Calculated properties

crystal, symmetry, case, method, remark, result
Ga3B3N5As, P3m1, (0001)-plane biaxial strain: -2.4%, LDA, doubtful, electronic density of states near the Fermi level (within about 0.4 eV) 0.116 states/eV per atom
Si, C2/m, P = 10 GPa, LAK, -, electronic density of states near the Fermi level (within about 0.4 eV) 0.322 states/eV per atom; H − H(Pm-3m) -22.11 meV atom⁻¹
W3NbS4Te4, Pm, (010)-plane biaxial strain: -1.2%, optB86b-vdW, -, electronic density of states near the Fermi level (within about 0.4 eV) 0.347 states/eV per atom
RhIrO4, Pmn2_1, "uniaxial [100] strain of +2.25%, laterally clamped", PBE, -, electronic density of states near the Fermi level (within about 0.4 eV) 0.522 states/eV per atom
WCr2B3, Amm2, -, PBEsol, -, electronic density of states near the Fermi level (within about 0.4 eV) 0.635 states/eV per atom
ThB12, Fm-3m, -, PBEsol, -, electronic density of states near the Fermi level (within about 0.4 eV) 0.129 states/eV per atom; GH 212.7 GPa; Young's modulus E in the Hill approximation 491.8 GPa; elastic tensor component C11 476.1 GPa; elastic tensor component C12 119.3 GPa; elastic tensor component C44 239.2 GPa
AlB12C2, R-3m, -, PBEsol, -, electronic density of states near the Fermi level (within about 0.4 eV) 0.134 states/eV per atom
MnFeNi2, P4/mmm, "-3% biaxial strain in the (001) plane, other dimensions held", PBEsol, -, electronic density of states near the Fermi level (within about 0.4 eV) 1.028 states/eV per atom; largest atomic spin magnetic moment 2.475 μB; mean in-plane stress σ∥ (positive = tensile) -14.86 GPa
C14 Laves phase NbFe2, P63/mmc, -, PBEsol, doubtful, electronic density of states near the Fermi level (within about 0.4 eV) 1.292 states/eV per atom; near-EF spin polarization 1.57 %; largest atomic spin magnetic moment 0.964 μB
Ni7Al2Pb2, P-6m2, lattice fixed to that of Ni7Al2Ge2, PBEsol, -, electronic density of states near the Fermi level (within about 0.4 eV) 0.496 states/eV per atom
σ-Ta2Al, -, P = 5 GPa, r2SCAN, -, electronic density of states near the Fermi level (within about 0.4 eV) 0.558 states/eV per atom
MnFeP2, Cc, -, AM05, -, electronic density of states near the Fermi level (within about 0.4 eV) 0.744 states/eV per atom; near-EF spin polarization -23.84 %; largest atomic spin magnetic moment 1.063 μB